Compound & Symmetry & System & Method & Calculated band gap [eV] & observed \\
\hline
orthorhombic magnesium silicon nitride & #33 & - & HSE06@PBE & 5.50 & band gap = 5.6 eV (X-ray emission and absorption) \\
GaAl$_{2}$N$_{2}$Sb & #4 & - & GGA-PBE & 0.68 & - \\
h-BN & P63/mmc & +2% biaxial strain in the (0001) plane & HSE06@PBE & 4.61 & unstrained BN (hexagonal (α-BN), P63/mmc): band gap = 6.0 eV (approximate) \\
Y$_{2}$Ti$_{2}$O$_{3}$S$_{3}$ & #115 & at 5 GPa & GGA-PBE & 0.00 & - \\